We ran rev-vdW-DF2 on an atomically thin sheet of SnSe and found that its electron affinity χ is 3.55 eV. We ran DFT (PBEsol) on MoSnInYS8 (space group I-4m2, tetragonal) (under 3 GPa pressure) and found that its cell parameter a is 8.518 Å, its unit cell dimension c is 7.807 Å, its mass density is 3.957 g/cm3, its average distance from each atom to its closest neighbor is 2.332 Å, its minimum distance from Mo to its nearest neighbors is 2.154 Å and its longest center-to-vertex distance in the Mo coordination polyhedron is 2.154 Å.